compound, symmetry, theory, result
BInO₂, "P4₁, tetragonal", r2SCAN, 5s orbital population per In atom (occupied states) 1.6; centroid of the occupied In 5s PDOS (E_VBM = 0) -2.60 eV; 5p orbital population per In atom (occupied states) 0.8; centroid of the occupied In 5p PDOS (E_VBM = 0) -3.15 eV; 2p orbital population per B atom (occupied states) 1.1; centroid of the occupied B 2p PDOS (E_VBM = 0) -7.19 eV
Ag₃Br₆I₂Os, "C2/m, monoclinic", r²SCAN+rVV10, "4d orbital population per Ag atom (occupied states) 9.8; silver 4d band centre (filled states only, Fermi level at zero) -3.16 eV; 5d orbital population per Os atom (occupied states) 6.3; osmium 5d band centre (filled states only, Fermi level at zero) -3.53 eV; 5p orbital population per I atom (occupied states) 5.3; iodine 5p band centre (filled states only, Fermi level at zero) -2.23 eV"
AlRhSc, "P6̄2m, hexagonal", r2SCAN, "3d orbital population per Sc atom (occupied states) 1.7; scandium 3d band centre (filled states only, Fermi level at zero) -2.29 eV; 4d orbital population per Rh atom (occupied states) 8.5; rhodium 4d band centre (filled states only, Fermi level at zero) -2.85 eV; 3p orbital population per Al atom (occupied states) 2.2; aluminum 3p band centre (filled states only, Fermi level at zero) -3.09 eV"
MgRuGe, Pnma, r2SCAN, "4d orbital population per Ru atom (occupied states) 7.7; ruthenium 4d band centre (filled states only, Fermi level at zero) -2.12 eV; 4s orbital population per Ge atom (occupied states) 1.5; germanium 4s band centre (filled states only, Fermi level at zero) -9.21 eV; 4p orbital population per Ge atom (occupied states) 3.2; germanium 4p band centre (filled states only, Fermi level at zero) -3.54 eV"
KYTeSe, R3m, r²SCAN+rVV10, 3p orbital population per K atom (occupied states) 6.0; centroid of the occupied K 3p PDOS (E_VBM = 0) -13.75 eV; 4d orbital population per Y atom (occupied states) 1.8; 5s orbital population per Te atom (occupied states) 1.7; centroid of the occupied Te 5s PDOS (E_VBM = 0) -10.03 eV; 5p orbital population per Te atom (occupied states) 4.8
AuCsRbSb, "P2₁/m, monoclinic", r²SCAN+rVV10, 5s orbital population per Sb atom (occupied states) 1.7; centroid of the occupied Sb 5s PDOS (E_VBM = 0) -8.48 eV; 5p orbital population per Sb atom (occupied states) 4.4; centroid of the occupied Sb 5p PDOS (E_VBM = 0) -1.42 eV
AuP₂Pd₇, "I4/mmm, tetragonal", r2SCAN, "4d orbital population per Pd atom (occupied states) 9.2; palladium 4d band centre (filled states only, Fermi level at zero) -3.27 eV; 5d orbital population per Au atom (occupied states) 9.7; gold 5d band centre (filled states only, Fermi level at zero) -3.94 eV; 3p orbital population per P atom (occupied states) 3.4; phosphorus 3p band centre (filled states only, Fermi level at zero) -5.65 eV"
ordered AgI₀.₅Br₀.₂₅Cl₀.₂₅, "I4̄2m, tetragonal", r²SCAN+rVV10, 3p orbital population per Cl atom (occupied states) 5.6; centroid of the occupied Cl 3p PDOS (E_VBM = 0) -3.28 eV
Pd3AuGa, P-1, r2SCAN, "4p orbital population per Ga atom (occupied states) 2.1; gallium 4p band centre (filled states only, Fermi level at zero) -3.94 eV"
C₁₀H₂₀N₄O₆, "P2₁/c, monoclinic", r²SCAN+rVV10, 2p orbital population per N atom (occupied states) 3.6; centroid of the occupied N 2p PDOS (E_VBM = 0) -4.69 eV
Ge₂La₇Ru₂, "Imm2, orthorhombic", r2SCAN, "5d orbital population per La atom (occupied states) 2.1; lanthanum 5d band centre (filled states only, Fermi level at zero) -1.82 eV; 4f orbital population per La atom (occupied states) 0.2; lanthanum 4f band centre (filled states only, Fermi level at zero) -1.53 eV; 4d orbital population per Ru atom (occupied states) 7.4; ruthenium 4d band centre (filled states only, Fermi level at zero) -2.04 eV"
C₉H₁₁CdClN₆O, "P1̄, triclinic", r²SCAN+rVV10, 2p orbital population per N atom (occupied states) 3.3; centroid of the occupied N 2p PDOS (E_VBM = 0) -4.09 eV; 1s orbital population per H atom (occupied states) 0.7; centroid of the occupied H 1s PDOS (E_VBM = 0) -5.08 eV; 3p orbital population per Cl atom (occupied states) 5.7; centroid of the occupied Cl 3p PDOS (E_VBM = 0) -0.61 eV
EuGe₂InO₇, "C2, monoclinic", r2SCAN, 5p orbital population per In atom (occupied states) 0.7; centroid of the occupied In 5p PDOS (E_VBM = 0) -3.35 eV; 4s orbital population per Ge atom (occupied states) 0.5; centroid of the occupied Ge 4s PDOS (E_VBM = 0) -7.12 eV; 4p orbital population per Ge atom (occupied states) 1.0; centroid of the occupied Ge 4p PDOS (E_VBM = 0) -3.96 eV
C₂H₇Cl₂MnNO₂, "C2/c, monoclinic", r²SCAN+U+rVV10, 2p orbital population per C atom (occupied states) 2.5; centroid of the occupied C 2p PDOS (E_VBM = 0) -5.49 eV; 2p orbital population per O atom (occupied states) 4.8; centroid of the occupied O 2p PDOS (E_VBM = 0) -4.11 eV; 3p orbital population per Cl atom (occupied states) 5.7; centroid of the occupied Cl 3p PDOS (E_VBM = 0) -2.40 eV
silicon(IV) oxide, "Cmcm, orthorhombic", r2SCAN, 3p orbital population per Si atom (occupied states) 0.9; centroid of the occupied Si 3p PDOS (E_VBM = 0) -4.79 eV; 2p orbital population per O atom (occupied states) 5.2; centroid of the occupied O 2p PDOS (E_VBM = 0) -2.88 eV
Nb₂Se₆V, "P1̄, triclinic", r²SCAN+rVV10, "4d orbital population per Nb atom (occupied states) 4.0; 3d orbital population per V atom (occupied states) 3.8; vanadium 3d band centre (filled states only, Fermi level at zero) -1.67 eV; 4p orbital population per Se atom (occupied states) 4.4; selenium 4p band centre (filled states only, Fermi level at zero) -3.11 eV"
Ac₂CeRb₃Te₆, "C2/m, monoclinic", r²SCAN+rVV10, 5f orbital population per Ac atom (occupied states) 0.4; centroid of the occupied Ac 5f PDOS (E_VBM = 0) -2.64 eV; 5s orbital population per Te atom (occupied states) 1.7; centroid of the occupied Te 5s PDOS (E_VBM = 0) -10.21 eV; 5p orbital population per Te atom (occupied states) 4.8; centroid of the occupied Te 5p PDOS (E_VBM = 0) -1.87 eV
Cu₂LiSi, "Fm3̄m, cubic", r2SCAN, "3d orbital population per Cu atom (occupied states) 9.8; copper 3d band centre (filled states only, Fermi level at zero) -3.70 eV; 3p orbital population per Si atom (occupied states) 3.7; silicon 3p band centre (filled states only, Fermi level at zero) -3.87 eV"
Ga₆ScY, "P4/mmm, tetragonal", r2SCAN, "4d orbital population per Y atom (occupied states) 2.5; yttrium 4d band centre (filled states only, Fermi level at zero) -2.78 eV; 3d orbital population per Sc atom (occupied states) 2.1; scandium 3d band centre (filled states only, Fermi level at zero) -2.20 eV; 4s orbital population per Ga atom (occupied states) 1.1; gallium 4s band centre (filled states only, Fermi level at zero) -6.25 eV"
Hf₄N₂PZn, "P6̄m2, hexagonal", r2SCAN, "5d orbital population per Hf atom (occupied states) 2.8; hafnium 5d band centre (filled states only, Fermi level at zero) -3.17 eV; 3d orbital population per Zn atom (occupied states) 9.9; zinc 3d band centre (filled states only, Fermi level at zero) -6.92 eV; 3p orbital population per P atom (occupied states) 3.7; phosphorus 3p band centre (filled states only, Fermi level at zero) -3.70 eV"
C₁₆H₃₀Al₂N₂O₂, "P1̄, triclinic", r²SCAN+rVV10, 2p orbital population per C atom (occupied states) 3.0; centroid of the occupied C 2p PDOS (E_VBM = 0) -4.58 eV; 2p orbital population per O atom (occupied states) 4.8; centroid of the occupied O 2p PDOS (E_VBM = 0) -4.48 eV
I₈Na₃Tl₃V, "R3̄m, rhombohedral", r²SCAN+U+rVV10, 6s orbital population per Tl atom (occupied states) 2.0; centroid of the occupied Tl 6s PDOS (E_VBM = 0) -4.27 eV; 6p orbital population per Tl atom (occupied states) 0.9; 3d orbital population per V atom (occupied states) 3.7; centroid of the occupied V 3d PDOS (E_VBM = 0) -0.71 eV; 5p orbital population per I atom (occupied states) 5.5
Al₂B₂₈In, "P1, triclinic", r2SCAN, "5s orbital population per In atom (occupied states) 1.0; indium 5s band centre (filled states only, Fermi level at zero) -4.15 eV; 5p orbital population per In atom (occupied states) 1.0; indium 5p band centre (filled states only, Fermi level at zero) -7.40 eV; 3p orbital population per Al atom (occupied states) 1.3; aluminum 3p band centre (filled states only, Fermi level at zero) -8.39 eV"
C₇H₄AgNO₂S₂, "P2₁/c, monoclinic", r²SCAN+rVV10, 2p orbital population per N atom (occupied states) 3.7; centroid of the occupied N 2p PDOS (E_VBM = 0) -4.80 eV; 1s orbital population per H atom (occupied states) 0.7; centroid of the occupied H 1s PDOS (E_VBM = 0) -6.44 eV; 3p orbital population per S atom (occupied states) 2.9; centroid of the occupied S 3p PDOS (E_VBM = 0) -4.01 eV